Compound	Symmetry	Case	Theory	Result
InAl2SbAs2	Cmc2_1	-	HSE06 hybrid DFT	calculated least direct gap 1.58 eV; calculated band gap with spin-orbit coupling 1.47 eV
Ni16TlGe15	Pm	dilute Tl impurity	r2SCAN meta-GGA	heat of solution of the dopant 1.15 eV; heat of solution of the dopant at saturation 1.15 eV; change of volume by one atom of the dopant 8.4 Å³; binding energy of the dopant with a vacancy 0.57 eV
Ta4PtZn2 (111)	Cmmm	-	r2SCAN meta-GGA	work function 4.09 eV
Pb2CoTaO6	Fm-3m	(111) surface, no spin	r2SCAN meta-GGA	surface energy 1.22 J/m²